Computed values

Within HSE06 hybrid DFT, C on N's site next to C on N's site in wurtzite AlN (P63mc) (charge +1, spin 1/2, about Cs symmetry, nucleus: N with 4 Al at 1.86 to 1.90 Å, 3.16 Å from the atom with the most spin, mean of 2 alike) (remark: this charge is never the stable one) is found to have a p-projected spin magnetization within the atom's PAW sphere of 0.017 electrons.